Simulation summary

Calculations on CeNiZn (space group P-62m) with DFT-r2SCAN yield a unscreened plasma energy of free electrons of 2.78 eV, a least unscreened plasma energy over polarisations of 2.34 eV, a lowest plasmon of 13.10 eV, a plasmonic quality −ε1/ε2 at 633 nm of 0.14, a sunlight absorbed by an opaque piece of 39 % and a daylight through a 10 nm film of 23 %.
With DFT-r2SCAN, we obtain for La5NiZn4 (space group P4/mmm) a unscreened plasma energy of free electrons of 4.02 eV, a least unscreened plasma energy over polarisations of 3.50 eV, a lowest plasmon of 10.21 eV, a plasmonic quality −ε1/ε2 at 633 nm of 0.17, a sunlight absorbed by an opaque piece of 38 % and a daylight through a 10 nm film of 21 %.
With DFT-r2SCAN, we obtain for InRh2Ta (space group I4/mmm) a unscreened plasma energy of free electrons of 3.00 eV, a least unscreened plasma energy over polarisations of 2.17 eV, a lowest plasmon of 15.35 eV, a sunlight absorbed by an opaque piece of 48 %, a daylight through a 10 nm film of 17 % and a width of hyperbolic range of 0.00 eV.
Calculations on Y3Mg3Cu2Ag (space group P-62m) with DFT-r2SCAN yield a unscreened plasma energy of free electrons of 3.76 eV, a least unscreened plasma energy over polarisations of 3.17 eV, a lowest plasmon of 11.73 eV, a plasmonic quality −ε1/ε2 at 633 nm of 0.57, a sunlight absorbed by an opaque piece of 34 % and a daylight through a 10 nm film of 31 %.
Calculations on MgInGa (space group P-62m) with DFT-r2SCAN yield a unscreened plasma energy of free electrons of 5.95 eV, a least unscreened plasma energy over polarisations of 4.92 eV, a lowest plasmon of 12.22 eV, a plasmonic quality −ε1/ε2 at 633 nm of 1.1, a sunlight absorbed by an opaque piece of 19 % and a daylight through a 10 nm film of 11 %.
Calculations on AgSc3 (space group Imma) with DFT-r2SCAN yield a unscreened plasma energy of free electrons of 1.47 eV, a least unscreened plasma energy over polarisations of 1.31 eV, a lowest plasmon of 12.29 eV, a plasmonic quality −ε1/ε2 at 633 nm of 0.14, a sunlight absorbed by an opaque piece of 46 % and a daylight through a 10 nm film of 32 %.
With DFT-r2SCAN, we obtain for NiPTi2 (space group P2_1/m) a unscreened plasma energy of free electrons of 2.87 eV, a least unscreened plasma energy over polarisations of 1.91 eV, a lowest plasmon of 18.89 eV, a sunlight absorbed by an opaque piece of 45 %, a daylight through a 10 nm film of 23 % and a width of hyperbolic range of 0.00 eV.
With DFT-r2SCAN, we obtain for SrZnIn2 (space group Cmcm) a unscreened plasma energy of free electrons of 5.00 eV, a least unscreened plasma energy over polarisations of 3.46 eV, a lowest plasmon of 10.98 eV, a plasmonic quality −ε1/ε2 at 633 nm of 0.10, a sunlight absorbed by an opaque piece of 39 % and a daylight through a 10 nm film of 26 %.
With DFT-r2SCAN, we obtain for Ge3InLa2Pt4 (space group P-4m2) a unscreened plasma energy of free electrons of 4.30 eV, a least unscreened plasma energy over polarisations of 2.81 eV, a lowest plasmon of 13.65 eV, a plasmonic quality −ε1/ε2 at 633 nm of 0.11, a sunlight absorbed by an opaque piece of 43 % and a daylight through a 10 nm film of 34 %.
With r2SCAN+rVV10, we obtain for Ge3Se4TeY8 (space group R-3m) a unscreened plasma energy of free electrons of 3.55 eV, a lowest plasmon of 16.07 eV, a sunlight absorbed by an opaque piece of 62 %, a daylight through a 10 nm film of 45 %, a width of hyperbolic range of 0.00 eV and a mean interband ε2 from 800 to 2500 nm of 4.6.
With DFT-r2SCAN, we obtain for CuZn3 (space group Pmmn) a unscreened plasma energy of free electrons of 9.13 eV, a least unscreened plasma energy over polarisations of 8.91 eV, a lowest plasmon of 12.45 eV, a sunlight absorbed by an opaque piece of 25 %, a daylight through a 10 nm film of 17 % and a width of hyperbolic range of 0.00 eV.
With DFT-r2SCAN, we obtain for BErFe4 (space group P6/mmm) a unscreened plasma energy of free electrons of 3.40 eV, a least unscreened plasma energy over polarisations of 2.73 eV, a lowest plasmon of 9.27 eV, a plasmonic quality −ε1/ε2 at 633 nm of 0.14, a sunlight absorbed by an opaque piece of 40 % and a daylight through a 10 nm film of 22 %.
Calculations on AgGaSn (space group Cm) with DFT-r2SCAN yield a unscreened plasma energy of free electrons of 7.30 eV, a least unscreened plasma energy over polarisations of 6.31 eV, a lowest plasmon of 11.85 eV, a plasmonic quality −ε1/ε2 at 633 nm of 1.1, a sunlight absorbed by an opaque piece of 19 % and a daylight through a 10 nm film of 13 %.
Calculations on Al2MnMo (space group P4mm) with DFT-r2SCAN yield a unscreened plasma energy of free electrons of 2.55 eV, a least unscreened plasma energy over polarisations of 1.78 eV, a lowest plasmon of 19.91 eV, a sunlight absorbed by an opaque piece of 45 %, a daylight through a 10 nm film of 13 % and a width of hyperbolic range of 0.12 eV.
With DFT-r2SCAN, we obtain for PaRhS3Tl (space group Cmcm) a unscreened plasma energy of free electrons of 1.67 eV, a least unscreened plasma energy over polarisations of 0.21 eV, a lowest plasmon of 6.65 eV, an interband onset of 0.55 eV, a sunlight absorbed by an opaque piece of 65 % and a daylight through a 10 nm film of 51 %.
Calculations on Mg5Sr2Zn5 (space group Pmmm) with DFT-r2SCAN yield a unscreened plasma energy of free electrons of 5.36 eV, a least unscreened plasma energy over polarisations of 4.68 eV, a lowest plasmon of 10.71 eV, a plasmonic quality −ε1/ε2 at 633 nm of 0.78, a sunlight absorbed by an opaque piece of 30 % and a daylight through a 10 nm film of 24 %.